{"compound": "the aqueous cleavage of the Ga-N bond of Ga(OH)2(H2O)-NH2 (a cluster model of GaN) by H3PO4", "system": "3 further explicit waters, etchant at 1 mol/L, a path on which the metal first binds the new group", "method": "B3LYP-D4/C-PCM", "remark": "this method missed its lab check; the metal has fewer neighbors than in many solids, so may react far more easily than its film; the metal may hold too few waters; ωB97M-V's barriers on metals are below measured ones", "ΔG(lower → upper point) at T = 25 °C using the barrier-determining pair from ωB97M-V [kJ mol⁻¹]": 54.1}
{"compound": "aqueous cleavage of the Si-H bond of Si(AsH2)(SiH3)(OH)-H (a cluster model of silicon with arsenic) by water", "system": "microsolvated by 3 additional waters, in pure water, associative channel", "method": "B3LYP-D4/C-PCM", "remark": "this method missed its lab check", "ΔG(lower → upper point) at T = 25 °C using the barrier-determining pair from ωB97M-V [kJ mol⁻¹]": 107.3}
{"compound": "cleavage of the Al–O bond of Al(OH)2(H2O)–OSi(OH)3, a molecular model of aluminum silicate, by H2O2 in aqueous solution with retention of the O–O linkage", "system": "3 additional explicit water molecules, 1 M etchant, pathway in which the metal first binds the incoming group", "method": "B3LYP-D4/C-PCM", "remark": "this method missed its lab check; the metal has fewer neighbors than in many solids, so may react far more easily than its film; the metal may hold too few waters; ωB97M-V's barriers on metals are below measured ones; forms with a further bridge, which can be much lower, were left out", "ΔG(lower → upper point) at T = 25 °C using the barrier-determining pair from ωB97M-V [kJ mol⁻¹]": 69.3}
{"compound": "aqueous cleavage of the Si-O bond of Si(CH2SiH3)(OH)2-OSiH3 (a cluster model of a low-k film or a silane's monolayer) by acid hydrolysis with H3O⁺", "system": "1 M etchant, 3 more waters treated explicitly, associative channel", "method": "B3LYP-D4/C-PCM", "remark": "this method missed its lab check; probably too high, as the hydronium must stay beside the bond", "ΔG(lower → upper point) at T = 25 °C using the barrier-determining pair from ωB97M-V [kJ mol⁻¹]": 109.0}
{"compound": "H2O2-induced Ge–Si bond oxidation with F⁻ participation in aqueous medium for a cluster mimicking SiGe (GeH2(SiH3)-SiH3)", "system": "3 additional explicit water molecules, 1 M preassociated etchant, stepwise oxidation", "method": "B3LYP-D4/C-PCM", "remark": "this method missed its lab check; ωB97M-V's barriers for Ge and SiGe are far above those from measured etch rates", "ΔG(lower → upper point) at T = 25 °C using the barrier-determining pair from ωB97M-V [kJ mol⁻¹]": 102.7}
{"compound": "Si-O bond breaking by F⁻(aq) in SiO2 modeled as a Si(OSiH3)3-OSiH3 cluster", "system": "1 M etchant, 3 more waters treated explicitly, associative channel", "method": "B3LYP-D4/C-PCM", "remark": "this method missed its lab check", "ΔG(lower → upper point) at T = 25 °C using the barrier-determining pair from ωB97M-V [kJ mol⁻¹]": 95.8}
{"compound": "aqueous cleavage of the Si-O bond of Si(OH)2-O in the ring Si(OH)2O(SiH2O)3 (a cluster model of SiO2) by HF with H3O⁺", "system": "explicit solvation by 3 extra waters, 1 molar etchant in preassociated form, associative channel", "method": "B3LYP-D4/C-PCM", "remark": "this method missed its lab check", "ΔG(lower → upper point) at T = 25 °C using the barrier-determining pair from ωB97M-V [kJ mol⁻¹]": 73.0}
{"compound": "aqueous Hf–N bond cleavage by H2O in Hf(OH)3-NH2 (oxidized Hf nitride surface cluster)", "system": "hydrolytic cleavage in neat water with 3 additional explicit waters", "method": "B3LYP-D4/C-PCM", "remark": "this method missed its lab check; the metal has fewer neighbors than in many solids, so may react far more easily than its film; the metal may hold too few waters; ωB97M-V's barriers on metals are below measured ones", "ΔG(lower → upper point) at T = 25 °C using the barrier-determining pair from ωB97M-V [kJ mol⁻¹]": 48.7}